First-principles data

According to HISS, a (010) slab of orthorhombic In2Al [#70] (9.7 Å thin film) (remark: doubtful) has a density of states within about 0.2 eV of the Fermi energy of 0.333 states/eV per atom.

According to r²SCAN+D3(BJ), the neutral oxygen vacancy (site 4 of 6) in a sheet of HBiSe2O6 (30-atom host supercell) (remark: doubtful) has an electron affinity of 2.43 eV.

At the HSE06 level, gold substituting for silver in tetragonal AgCuZnGeTe4 [#82] (site fraction 1/4) shows a density of states within about 0.4 eV of the Fermi energy of 0.035 states/eV per atom.

At the r2SCAN level, PbSb2O6-type CaSb2O6 [#162] shows a ΔEf of -2.14 eV/atom.

At the WC level, a film, in (11-20) orientation, of NiF3 (ca. 10 Å thick, outermost fluorine exchanged for chlorine) shows a net magnetization of 0.40 μB/atom.

At the vdW-DF2 level, a (10-10) film of Ta2Fe3Co (about 12 Å thick (on the ordered crystal's own axes)) shows a density of states within about 0.2 eV of the Fermi energy of 1.339 states/eV per atom, a spin polarisation near the Fermi level of -3.31 % and a max. atomic spin moment ms of 1.636 Bohr magnetons.

According to r2SCAN, vanadium substituting for ruthenium in B2 RuAl (site fraction 1/16) has an a of 2.988 angstrom and a volumetric strain based on volume per atom of 0.610 %.

According to HSE06, the neutral rhodium vacancy in tetragonal ZrIrRhIn [#119] (32-atom host supercell) has a density of states within about 0.4 eV of the Fermi energy of 0.274 states/eV per atom.

At the r2SCAN level, tetragonal V2Pt [#139] shows a volume per atom of 14.0 Å3/atom.

At the HSE06 level, triclinic TlBi2Cl7 [#2] shows a theoretical largest gap near EF of 3.956 eV and a theoretical E_gap (HOMO-LUMO) of 3.956 eV.

According to PBEsol, Ta substituting for Ti in L12 TiAl3 [Pm-3m] (1 in 8) has a density of states within about 0.4 eV of the Fermi energy of 0.562 states/eV per atom.

At the vdW-DF-cx level, a (100) slab of tetragonal Ba2LaRh [#129] (12.3 Å thin film) shows a theoretical band gap Eg of 0.00 eV.